First-principles data

Task: estimate the r2SCAN+rVV10 result for the reaction NH3(g) → NH2* + H* (dissociative adsorption) at two bonded surface atoms (bare Si and bare Si) on otherwise H-covered Si(110) (1.25 nm² cell) (remark: this method missed its lab check on barriers).
Answer: forward reaction barrier from the adsorbed state 1.02 eV, energy of the transition state above the separated reactants -0.55 eV and barrier for the reverse reaction 1.95 eV

Q: What does r2SCAN+rVV10 give for the band of the Si-O stretch of O bonded to Hf and Si (mixed with the Hf-O stretch of O bonded to Hf and Si; motion of the slab's own bonds; one mode per cell) at the reacting site after the step O-Hf(C5H5)(NMe2)2* → O-HfH(C5H5)(NMe2)* + MeN=CH2 (earlier: HfCp(NMe2)3 binds at O-H and loses NMe2 as HNMe2) on α-cristobalite SiO₂(101) slab bearing 4.9 single silanols (≡Si-OH) per square nanometer of surface (1.6 nm² cell) (remark: not checked against measurements; the product may have lower forms)?
A: The IR intensity per cell with the field normal to the surface is 420 km/mol.

Task: estimate the DD-r2SCAN result for the (C_O–Liᵢ) defect complex in β-gallium sesquioxide (in its lowest form at each charge) (remark: not checked against measurements).
Answer: relaxation volume (charge state +1, electron reservoir at the VBM) 10.6 Å^3, relaxation volume of the defect with charge +1, electron chemical potential at the CBM 17.8 Å^3, ∂E^f/∂ε_biax, (001) plane, tensile ε > 0, q = +1, EF = VBM -381 meV/% and strain sensitivity of the charged-state formation energy at the VBM, q = +1, uniaxial tensile stress along [100], signed per unit tensile strain -188 meV/%

Task: estimate the optB88-vdW//rev-vdW-DF2 result for the reaction CH₃CC* + O* → CH₂CC* + OH* on the Mo(110) surface (remark: the same calculation in rev-vdW-DF2 missed its lab check).
Answer: Ea relative to separately adsorbed reactants 1.81 eV

Task: estimate the LAK on r2SCAN geometries result for an O atom (of a hydroxyl; neighbours Zn at 2.02 Å (which has 3 O), Zn at 2.14 Å (5 O), In at 2.37 Å (6 O); H at 0.966 Å; 0.97 Å from the defect) at interstitial H (charge -1; as a hydroxyl; nearest metals Zn at 2.5 Å, Ga at 2.7 Å, Zn at 2.7 Å, In at 2.8 Å and Zn at 2.8 Å) in amorphous InGaZnO4 (remark: such values missed their lab check; a learned potential made the glass; metals trap two of the electrons, and in HSE06 such forms are almost never as stable as charge +1; includes a lasting rearrangement of the glass).
Answer: ¹⁷O quadrupole coupling C_Q (eQV_zz/h) -7.19 MHz and ηQ 0.26

Q: What does HSE06-D3(BJ)//r2SCAN+rVV10 give for the reaction [C11H19O2]* + HfCl4 → Cl* + [C11H19O2]HfCl3* at a full inhibitor layer of 2,2,6,6-tetramethyl-3,5-heptanedione (enol) (bound by Hthd + OH* → C11H19O2* + H2O; 1.7 per nm²) on amorphous HfO2 with 6.7 OH per nm² (1.19 nm² cell) (remark: not checked against measurements; in the adsorbed product the ligand only bridges to the surface; one patch of a glass that a learned potential made)?
A: The reaction energy with the products still adsorbed, referenced to the separated reactants is -1.36 eV.

Q: What does r2SCAN on r2SCAN+rVV10 geometries give for one Cl2 molecule in hybrid organosilica glass (SiCOH) with CH₂ substituted for one in four bridging oxygens (simulation cell Si₃₂C₁₆O₄₈H₃₂) (at one cell's lowest site, centred 2.84 Å from the nearest atom of the undisturbed glass, closest contact Cl to O 2.66 Å) (remark: not checked against measurements; the glass is a bond-switching model; for the intact gas, which may also react with the glass)?
A: The incorporation energy relative to the isolated gas species (negative if bound) is -0.14 eV.

Task: estimate the hybrid DFT (HSE06) result for a-In-Ga-Zn-O (In:Ga:Zn = 2:1:1) containing an O_i defect (Fermi level at the conduction band minimum, against ½O2) (remark: a learned potential made the glass; not checked against measurements, and a related check on crystals missed).
Answer: standard deviation of the formation energy over sites, charge state 0 0.17 eV and standard deviation of the formation energy over sites, charge state -2 0.38 eV

Task: estimate the r2SCAN+rVV10//rev-vdW-DF2 result for SiHCl₃(ads) → SiCl₃(ads) + H(ads) on Ni-terminated δ-Ni₂Si(100) (axes b < a < c) (remark: not checked against measurements).
Answer: reaction energy with each species adsorbed separately -0.22 eV

Task: estimate the transition-state theory on optB88-vdW//r2SCAN+rVV10 result for the reaction Ru(dmbd)(CO)3 → Ru(dmbd)(CO)2* + CO (Ru(dmbd)(CO)3 = tricarbonyl(2,3-dimethylbutadiene)ruthenium) on amorphous MoO3 with 4.1 OH per nm² (a model of molybdenum's native oxide) (1.46 nm² cell, gas at 10 Pa) (remark: r2SCAN+rVV10 missed its lab check on sticking probabilities; an approximate top, which may be no true saddle; an electron probably moves on adsorption; its electronic state is in doubt; one patch of a glass that a learned potential made).
Answer: lg(r_net / s⁻¹) per site, competing pathways excluded, T = 150 °C -0.4, lg(r_net / s⁻¹) per site, competing pathways excluded, T = 250 °C -0.6, lg(r_net / s⁻¹) per site, competing pathways excluded, T = 350 °C -0.7 and lg(r_net / s⁻¹) per site, competing pathways excluded, T = 450 °C -0.7

Q: What does DFT-PBEsol give for polar orthorhombic (Pca21) Hf₀.₅Zr₀.₅O₂ with Ca on 3.12% of the cation sites and compensating vacancies on 1.56% of the O sites ((001) film at -2% biaxial strain, one quasi-random Zr16Hf15CaO63 cell, single domain, axis 1 the long one and 3 along the polarization as counted from fluorite) (remark: not checked against measurements)?
A: The second-order elastic constant C11 is 421 GPa, the second-order elastic constant C22 is 379 GPa, the second-order elastic constant C33 is 402 GPa, the second-order elastic constant C23 is 146 GPa, the second-order elastic constant C13 is 142 GPa and the second-order elastic constant C12 is 194 GPa.

Task: estimate the PBE0-D3(BJ)/SMD//B3LYP-D4 result for the aqueous reaction between the F⁻ anion and Si(OH)₃-CH₂SiH₃ (a cluster analogue of SiC or SiCO) that breaks the Si–C linkage (3 further explicit waters, etchant at 1 mol/L, associative path) (remark: this method missed its lab check; the change with temperature is unreliable).
Answer: log10 of the reaction rate per bond in 1/s from the Eyring equation at 80 °C with 1 M etchant -8.8